{"formula": "sodium indate (NaInO2)", "sg": "R-3m", "case": "(0001) biaxial strain, ε = +3.6%", "xc": "PBEsol on HSE06 bands + spin-orbit coupling", "isotropically averaged electron mobility μ_e at 300 K [cm2/V·s]": 176.1, "directionally averaged electron mobility in the plane of the applied strain at T = 300 K [cm2/V·s]": 195.8, "μ_e,⊥(300 K) along the strain-plane normal [cm2/V·s]": 136.7}
{"formula": "zinc-blende BP", "sg": "F-43m", "case": "-1.2% uniaxial strain along [111]", "xc": "PBEsol on HSE06 bands + spin-orbit coupling", "isotropically averaged electron mobility μ_e at 300 K [cm2/V·s]": 1173, "μ_n (∥ stress, 300 K) [cm2/V·s]": 1020, "mean electron mobility transverse to the applied stress at 300 K [cm2/V·s]": 1250, "directionally averaged hole mobility at 300 K [cm2/V·s]": 2531, "hole mobility along the stress direction at 300 K [cm2/V·s]": 5465, "μ_p (⊥ stress, avg., 300 K) [cm2/V·s]": 1064, "experiment": "unstrained BP (sphalerite, low-temperature, F-43m): hole mobility 70 cm²/(V s) (298 K); unstrained BP (zincblende, F-43m): electron mobility 40 cm²/(V s) (300 K, approximate)"}